rVV10 run on C7H11NO4 [P2_1], at a pressure of 4 GPa finished: lowest optical phonon frequency at Γ (imaginary shown as negative) = 43.87 cm-1
MACE-MPA-0 (machine-learned potential) run on FeMg6Ge2 [P-62m] finished: lowest optical phonon frequency at Γ (imaginary shown as negative) = 58.79 cm-1
PBEsol run on KGaTe2 [Cccm] finished: lowest optical phonon frequency at Γ (imaginary shown as negative) = 11.43 cm-1
SevenNet-0 (machine-learned potential) run on Ca2USb2O10 [C2/m] finished: lowest optical phonon frequency at Γ (imaginary shown as negative) = -132.1 cm-1
SevenNet-0 (machine-learned potential) run on Co3Ni5 [Pmm2] finished: lowest optical phonon frequency at Γ (imaginary shown as negative) = 91.77 cm-1
MACE-MPA-0 (machine-learned potential) run on ordered Ba2GeN2BrI0.5Cl0.5 [P1] finished: lowest optical phonon frequency at Γ (imaginary shown as negative) = 32.50 cm-1
MACE-MPA-0 (machine-learned potential) run on ordered Mg0.25Hg0.5Zn0.25Te [R3m] finished: lowest optical phonon frequency at Γ (imaginary shown as negative) = 12.89 cm-1
PET-OMat-S (machine-learned potential) run on TiAgAl [P6_3/mmc] finished: lowest optical phonon frequency at Γ (imaginary shown as negative) = 76.00 cm-1
PBEsol run on Sr2Ca2Sb2S [I4/mmm] finished: lowest optical phonon frequency at Γ (imaginary shown as negative) = 47.17 cm-1
SevenNet-0 (machine-learned potential) run on BaEuAg2Cu2Ge4 [C222] finished: lowest optical phonon frequency at Γ (imaginary shown as negative) = 19.74 cm-1
PBEsol run on manganese sesquioxide [R-3], -1% (0001) biaxial strain finished: lowest optical phonon frequency at Γ (imaginary shown as negative) = -62.13 cm-1
PET-OMat-S (machine-learned potential) run on CsRbZnFeH6 [P3m1] finished: lowest optical phonon frequency at Γ (imaginary shown as negative) = 48.40 cm-1
vdW-DF-cx run on In2Sn [Fm-3m] (remark: doubtful: differences from other cells or methods may come from unequal k-meshes, smearings or other settings) finished: lowest optical phonon frequency at Γ (imaginary shown as negative) = 93.47 cm-1
EAM (force field) run on Pd4AgCuAl2 [R-3m] finished: lowest optical phonon frequency at Γ (imaginary shown as negative) = 58.68 cm-1
SevenNet-0 (machine-learned potential) run on LaNi2Sb2 [I4/mmm] finished: lowest optical phonon frequency at Γ (imaginary shown as negative) = -37.68 cm-1
PET-OMAD-S (machine-learned potential) run on Y2Cu4Sb5 [I4/mmm] finished: lowest optical phonon frequency at Γ (imaginary shown as negative) = -47.16 cm-1
PET-OMat-S (machine-learned potential) run on Mn3Ru4Zn [R-3m] finished: lowest optical phonon frequency at Γ (imaginary shown as negative) = 111.6 cm-1
PBEsol run on Mg2SnTe3 [P-3m1] finished: lowest optical phonon frequency at Γ (imaginary shown as negative) = 57.54 cm-1
optB88-vdW run on sellaite (magnesium fluoride), -3% biaxial (001) strain at constant perpendicular cell length (remark: doubtful: the differences between the cells may be largely numerical noise or rounding) finished: lowest optical phonon frequency at Γ (imaginary shown as negative) = -63.26 cm-1
PBEsol run on Sr2Ni3 [P-3m1] finished: lowest optical phonon frequency at Γ (imaginary shown as negative) = 49.78 cm-1
PBEsol run on Li2ZnSi [F-43m] finished: lowest optical phonon frequency at Γ (imaginary shown as negative) = 226.8 cm-1
MACE-MPA-0 (machine-learned potential) run on CsErO2 [R-3m] finished: lowest optical phonon frequency at Γ (imaginary shown as negative) = 44.00 cm-1
HSE06 run on HfNbN [P4/nmm] finished: lowest optical phonon frequency at Γ (imaginary shown as negative) = 127.1 cm-1
vdW-DF-cx run on SiHBr3 [P63], at 4 GPa finished: lowest optical phonon frequency at Γ (imaginary shown as negative) = 63.16 cm-1
HSE06+D3 run on carbon disulfide [Cmce] finished: lowest optical phonon frequency at Γ (imaginary shown as negative) = 24.68 cm-1
SevenNet-l3i5 (machine-learned potential) run on NiAgAl4 [P4/mmm] finished: lowest optical phonon frequency at Γ (imaginary shown as negative) = 110.7 cm-1
PET-OMat-S (machine-learned potential) run on Pd2NiGa [P4/mmm] finished: lowest optical phonon frequency at Γ (imaginary shown as negative) = 101.4 cm-1
PBEsol run on PdAuSn6 [R-3] finished: lowest optical phonon frequency at Γ (imaginary shown as negative) = 34.26 cm-1
PET-OMat-S (machine-learned potential) run on AgCu3Zn4 [P4/mmm] finished: lowest optical phonon frequency at Γ (imaginary shown as negative) = 83.98 cm-1
PET-OMat-S (machine-learned potential) run on MgMn5Se6 [P-62m] finished: lowest optical phonon frequency at Γ (imaginary shown as negative) = 54.92 cm-1
r2SCAN run on 21H-silicon carbide, -1.5% (0001) biaxial strain finished: lowest optical phonon frequency at Γ (imaginary shown as negative) = 46.02 cm-1, mean electronic dielectric constant ε∞ = 6.540, isotropically averaged refractive index n(λ → ∞) = 2.557, extraordinary minus ordinary refractive index = 0.058 [experimental value: unstrained SiC (3C, F-43m): electronic permittivity 6.52 (index squared extrapolated to zero photon energy, refractive index extrapolation); unstrained SiC (hexagonal, P63mc): refractive index 2.63 (300 K); unstrained SiC (phase not stated): size of the birefringence 0.043 (single crystal, at 589 nm)]
PET-OMat-S (machine-learned potential) run on LaPt4In [Cmmm] finished: lowest optical phonon frequency at Γ (imaginary shown as negative) = 37.34 cm-1